Simulation summary

Within HSE, the (010) surface plane of ordered In0.8Ga0.2P0.8Sb0.2 (Imm2, no. 44) (6.3 Å thick layer) is found to have a computed minimum direct band gap of 0.842 eV.

The (100) surface of Cs2CaCl2I2 (I4/mmm) (5.4 Å film) was studied in r2SCAN+D4, where its computed minimum direct band gap equals 4.776 eV.

Within HISS, KNaPdS2 (Cmc21) is found to have a computed minimum direct band gap of 3.306 eV.

Within HSE06+D3, an isolated sheet of ordered InTe0.5Se0.5 (P63mc, no. 186) (1L nanosheet) is found to have a computed minimum direct band gap of 1.925 eV and a harmonic mean of the directional hole effective masses of 0.239 m_0.

The (111) surface plane of Cs2PoI6 (Fm-3m, no. 225) (6.8 Å thick layer) was studied in r2SCAN+rVV10, where its computed minimum direct band gap equals 2.179 eV.

Within optB86b-vdW, the (11-20) surface of LaOH (R-3m) (10.0 Å film) is found to have a computed minimum direct band gap of 2.591 eV.

Within r²SCAN, the (11-20) surface plane of Ti3Pt2NiSi3 (P3m1, no. 156) (8.1 Å thick layer) is found to have a computed minimum direct band gap of 0.175 eV.

β-SrCN2 was studied in r2SCAN+SOC, where its computed minimum direct band gap equals 4.472 eV.

Within HSE, KIrSe2 (R-3m, no. 166) is found to have a computed minimum direct band gap of 2.139 eV and a harmonic mean of the directional hole effective masses of 0.892 m_0.

SbSeCl (P63mc, no. 186) was studied in GW (G0W0 from HSE06), where its computed minimum direct band gap equals 1.892 eV.

The (11-20) surface plane of Ac2S2Te (P-3m1, no. 164) (7.3 Å thick layer) was studied in r2SCAN+D4, where its computed minimum direct band gap equals 1.968 eV.

The (11-20) surface plane of CsBr3 (R-3m, no. 166) (9.6 Å thick layer) was studied in r2SCAN+D3(BJ)-ATM+SOC, where its computed minimum direct band gap equals 2.084 eV.

Within HSEsol, the (100) surface plane of CsLiMgS2 (I-4m2, no. 119) (4.2 Å thick layer) is found to have a computed minimum direct band gap of 3.840 eV.

The (11-20) surface plane of ordered AlAs0.6Sb0.4 (R3m, no. 160) (6.2 Å thick layer) was studied in GGA-PBEsol (remark: doubtful: the gap is so narrow that the bands may be crossed or inverted), where its computed minimum direct band gap equals 0.075 eV.

Within r²SCAN, the (11-20) surface plane of Na2AgAuTe2 (P-6m2, no. 187) (9.3 Å thick layer) is found to have a computed minimum direct band gap of 2.326 eV.

Ra2Si (Fm-3m, no. 225) was studied in HSE (remark: doubtful: the gap is so narrow that the bands may be crossed or inverted), where its computed minimum direct band gap equals 0.413 eV.

The (110) surface plane of cubic Li2S (4.0 Å thick layer) was studied in HSE06@PBE, where its computed minimum direct band gap equals 4.365 eV.

ordered In0.25Al0.75P (Cm, no. 8) was studied in HISS, where its computed minimum direct band gap equals 2.883 eV.

An isolated sheet of Hf2SnS6 (P-31m, no. 162) (3-layer-thick film) was studied in LDA, where its computed minimum direct band gap equals 0.988 eV.

A sheet of Sn4TeS7 (P3m1) (1 layer) was studied in HSE06+D3, where its computed minimum direct band gap equals 1.617 eV.

Within HSE, the (11-20) surface plane of ordered Hg0.2Zn0.8S0.2Te0.8 (R3m, no. 160) (6.4 Å thick layer) is found to have a computed minimum direct band gap of 2.333 eV.

The (001) surface plane of H2InPO5 (P-1, no. 2) (13.0 Å thick layer) was studied in HISS, where its computed minimum direct band gap equals 6.253 eV.

Within HSE06+D3(BJ), an isolated sheet of Nb2Sn3S10 (C2/m, no. 12) (1L nanosheet) is found to have a computed minimum direct band gap of 0.635 eV.

Within HISS, the (11-20) surface plane of ordered Rb0.8K0.2H (R-3m, no. 166) (4.1 Å thick layer) is found to have a computed minimum direct band gap of 3.539 eV.